DFT results

formula; symmetry; system; method; remark; result
non-crystalline Ga2O3; -; "O atom (bonded to 3 Ga; 3.47 Å from the defect) at an O vacancy (charge +2; the missing O was bonded to 3 Ga; nearest metals Ga at 2.2 Å, Ga at 2.4 Å, Ga at 2.7 Å, Ga at 3.4 Å and Ga at 3.5 Å)"; HSE06 on r2SCAN geometries; "such values missed their lab check; a learned potential made the glass"; nuclear quadrupole coupling constant C_Q of ¹⁷O 6.26 MHz
reaction Mo((CH3)3CN)2(N(CH3)2)2* → Mo((CH3)3CN)2(CH3NCH2)(N(CH3)2)* + H* on Mo(321); -; -; harmonic transition-state theory on RPBE//rev-vdW-DF2; "only an estimate, as no saddle converged; further bonds break past the saddle"; "200 °C forward rate constant, log10(k/s⁻¹) 4.1; 300 °C forward rate constant, log10(k/s⁻¹) 5.5; 400 °C forward rate constant, log10(k/s⁻¹) 6.6; log10 kb (s⁻¹ per site, unit coverages) at 300 °C -4.0; log10 of the probability of reaction per surface impingement from the gas at 300 °C -10.7"
β-Si3N4(0001) surface with 6.0 NH2 and 6.0 NH groups per nm²; -; "C atom (in C4H12NSi; bonded to 3 H and N; one of 2 alike) of the adsorbed product of the step N-H* + SiMe2(NMe2)2 → N-SiMe2(NMe2)* + HNMe2, adsorbed at an areal density of 0.67/nm²"; HSE06 ΔSCF on r2SCAN+rVV10 geometries; "its lab check passed, but had no case like this; the product may have lower forms"; binding energy Eb of the carbon 1s level with respect to the vacuum level of the surface without adsorbates (calibrated to one measured line) 290.01 eV
detachment of acac from BH in BHOC(CH3)(CHC(CH3)(O))* on Ru(0001), with both fragments remaining adsorbed; -; acac: acetylacetonate; rev-vdW-DF2; -; "length of the breaking B-O bond in the transition state 2.04 angstrom; transition-state imaginary-mode wavenumber with immobile slab atoms, sign dropped 238 cm^-1; net atomic Bader charges summed over the adsorbate in the transition state -0.71 e; ZPE(TS) − ZPE(reactant state) -0.08 eV"
Ag; Fm-3m; free-standing 0.71 nm thick (111) film, 3 atomic layers, 300 K, current along [1-21]; RPBE on rescaled r2SCAN geometries; not checked against measurements; "ballistic conductance per unit width at E − EF = -0.2 eV 7.82 G₀/nm; ballistic conductance per unit width at E − EF = -0.1 eV 8.00 G₀/nm; ballistic conductance per unit width at E − EF = +0.1 eV 8.20 G₀/nm; ballistic conductance per unit width at E − EF = +0.2 eV 8.41 G₀/nm"
amorphous In-Zn-O with In:Zn = 2:1; -; "O atom (bonded to 1 In and 3 Zn; 3.24 Å from the defect) at an O vacancy (charge +2; the missing O was bonded to 3 In; nearest metals In at 2.2 Å, In at 2.4 Å, In at 2.6 Å, In at 3.2 Å and Zn at 3.3 Å)"; LAK on r2SCAN geometries; "such values missed their lab check; a learned potential made the glass"; nuclear quadrupole coupling constant C_Q of ¹⁷O 1.53 MHz
a free-standing (011) film of 6 cation layers cut from polar orthorhombic (Pca21) ZrO2; -; polar axis c, with 1 × (OH⁻ added on the positive face and H⁺ added on the negative face) per 38 Å² cell; LDA on r2SCAN+rVV10 geometries; "not checked against measurements; rough, as the bare film leaves this phase"; H2O uptake energy of the bare film, normalised to the number of charge pairs placed on its faces (negative if favourable) -0.787 eV
conversion of C6H6* and O* to OH* and cyclic CCHCHCHCHCH* on iridium (211); -; -; r2SCAN+rVV10//rev-vdW-DF2; not checked against measurements; reaction energy relative to isolated adsorbed species, without coadsorbate interactions 0.24 eV
zinc-blende GaAs; F-43m, no. 216; F in an interstitial position (F_i), net charge -1 e; hybrid DFT (HSE06); -; isotropic on-site force constant of F 3.3 eV/Å²
initially bare Si(100), with buckled dimers (p(2×2)), then modified (added F: 13.5 per nm²); -; recoil ejection of SiF3 from the surface, kick along the outward normal to the group SiF3 as a whole, which has 1 Si-Si bond to the surface and whose Si lies 1.24 Å below the highest atom, 1.18 nm² cell at 0 K; r2SCAN molecular dynamics; "this method missed its lab check on differences between elements' cohesive energies; may be off, as the trajectory didn't conserve energy well; the threshold for a recoil of one of its atoms alone could be quite different"; "recoil energy threshold 4.70 eV; recoil threshold energy normalised by the frozen-atom removal energy 1.53"
anatase TiO2 with 4 Sc for Ti and 4 Sb for Ti in 8 formula units; -; lowest arrangement found, stress-free; DFT (LDA); "the same calculation in r2SCAN+rVV10 missed its lab check; these methods wrongly put other TiO2 phases below rutile"; energy relative to rutile 146.9 meV per formula unit
gas-phase reaction Be(NEtMe)2 → BeH(NEtMe) + MeN=CHMe; -; -; r2SCAN-D4//PBE0-D3(BJ); not checked against measurements; enthalpy change of the reaction at 298 K 173.0 kJ/mol
amorphous InGaZnO4 generated with a cooling rate of 3 K/ps; -; "Ga atom (bonded to 4 O; 2.89 Å from the defect) at an O vacancy holding two H (charge +2; as one H on metal and a hydroxyl; the missing O was bonded to 3 Ga; nearest metals Ga at 1.6 Å, Ga at 2.1 Å, Ga at 2.7 Å, Ga at 2.9 Å and In at 3.4 Å)"; HSE06 on r2SCAN geometries; "such values missed their lab check; a learned potential made the glass; includes a lasting rearrangement of the glass"; nuclear quadrupole coupling constant C_Q of ⁷¹Ga 18.0 MHz
FE PbTiO3 (tetragonal, P4mm, (001) orientation) between the Rh-terminated faces of two RhAl(001) electrodes shorted together; -; 16 cation planes thick, ending in TiO2 below and PbO above, CsCl-type RhAl strained to fit the film, abrupt single-domain model, polarized toward the top interface; TASK on r2SCAN+rVV10 geometries; "the same calculation in HSE06 missed its lab check; the electrode is strained by up to 7.8%"; "Schottky barrier for electrons ΦBn (P away from the contact) 1.22 eV; electron barrier height for polarization directed toward the interface 0.81 eV; Φp (P pointing away from the interface) 1.32 eV; φBp at the interface where P points from the film into the electrode 1.72 eV"
HfZrO4; Pc, no. 7; Ta on the Hf site (Ta_Hf), ordered alloy, ground-state structure in each charge state; DD-r2SCAN; "the supercell may bias an open shell's anisotropy; not checked against measurements"; "minimum principal component of the elastic dipole tensor for q = 0 (positive = expansive) -2.9 eV; middle principal value of the elastic dipole tensor Pij at q = 0 (positive = expands the crystal) -2.1 eV; elastic dipole tensor, max. principal value (q = 0, > 0 for expansion) -0.9 eV"
Zr-substituted InGaZnO4 (R3m, 25% of the In sublattice, 3.1×10²¹ cm⁻³); -; crystal with separate Ga and Zn layers, neutral dopants in a periodic supercell, undoped r2SCAN lattice parameters, without SOC; HSE06 on r2SCAN geometries; this method missed its lab check; computed shift in bandgap energy from the undoped to the doped crystal (host-like band edges) -0.068 eV
layer of B adatoms on the (0001) surface of Co; -; in-plane cell area 0.85 nm²; RPBE//rev-vdW-DF2; "not checked against measurements; may be far too high, as forms that rebuild the surface were set aside"; mean reaction energy per adsorbate for forming the adlayer from BH3(g) and H2(g), at 9.4 nm⁻² -0.83 eV
amorphous Al2O3 film on SnO(001); -; "O atom (bonded to 3 Al at 1.74 to 1.99 Å; 4.6 Å into the amorphous Al2O3 from the interface) in a stack"; HSE06 ΔSCF on HSE06+D3(BJ) geometries; "atoms' shifts narrowly missed their lab check; one small model of the interface; includes this model's interface dipole"; EB − ⟨EB⟩ for O 1s (average taken inside the SnO) 1.48 eV
silicon atom replacing indium in a free-standing InSe monolayer; -; -; dielectric-dependent range-separated hybrid r2SCAN; "depends on the cell's size; such values missed their lab check"; "ε(-/0) − Ev 3.03 eV; Ec − ε(-/0) 0.15 eV; (0/-1) transition level referenced to vacuum -3.92 eV"
W2CoB2; Immm, no. 71; -; r2SCAN + SOC; not checked against measurements; "λep 0.341; a-axis transport EPC constant 0.371; b-axis transport EPC constant 0.391; λtr,c 0.382; ωln (log-averaged phonon frequency) 29.1 meV"
threefold-coordinated N with a dangling bond (bonded to two Si and one Ga) near Si3N4/GaN interfaces on polar GaN faces; -; 1.5 Å into the amorphous Si3N4 from interface 1, the Ga face, (0001), of GaN against Si3N4, total charge 0, reaction: N-H → bare N + H on a nearby anion; DFT (r2SCAN); "one path at one site in one model; only H's modes are counted; not checked against measurements"; "zero-point vibrational energy (ZPVE) correction to the forward barrier height, with H -0.145 eV; zero-point energy of the transition state minus that of the reactant state, with deuterium -0.103 eV; zero-point contribution to the barrier of the back reaction with hydrogen -0.136 eV; zero-point energy correction to the reverse barrier for deuterium -0.096 eV; zero-point energy correction to the reaction energy, with hydrogen -0.009 eV; ZPE correction to the reaction energy (D) -0.006 eV"
CCCCC* fragmentation step giving CCC* + C2* on a NiSi(111) slab with an Ni/Si mixed termination; -; -; harmonic transition-state theory on optB88-vdW//rev-vdW-DF2; the same calculation in rev-vdW-DF2 missed its lab check on barriers; log10 kb (s⁻¹ per site, unit coverages) at 300 °C -1.9
one Cu atom on free-standing monolayer h-BN with a 21.8° tilt boundary of pentagons and heptagons, with B-B bonds; -; -; HSE06+rVV10 on r2SCAN+rVV10 geometries; not checked against measurements; "energy barrier for penetration through the sheet from above, measured from the landing site 3.69 eV; through-sheet diffusion barrier from below, starting at the landing site 3.35 eV"
free-standing (001) slab of polar orthorhombic (Pca21) HfO2 with 6 cation layers; -; polar axis [001], 1×2 slab with 2 OH⁻ added to the positively poled face and 2 H⁺ to the negatively poled face, 1 Hf replaced by Be and 1 O removed per 52 Å² cell, Be in the outermost cation layer of the negatively poled face; r2SCAN+rVV10; "not checked against measurements; includes a lasting rearrangement of the host; sensitive to the arrangement of H; the k-mesh can miss a band edge"; "ionization potential E_vac − E_VBM at the positively polarized surface 6.83 eV; VBM depth below the vacuum level of the negative polar face 6.11 eV; electron affinity (positive polarization face) 2.47 eV; χ (P⁻ surface) 1.76 eV; computed band-gap energy (counting any surface states) 4.4 eV"